A Cl_{O} center (site 3 of 3) in V₂Y₂O₇ in C2/m (1 out of 21) was studied in HSE06 (remark: doubtful: it includes the strain energy of another functional's geometry), where its energy of substitution equals 1.2 eV.
Pt₃V₂(110) surface in I4/mmm (t_film = 5.7 Å) was studied in HSE06, where its density of states N(E) averaged over approximately EF ± 0.2 eV equals 0.881 states/eV per atom.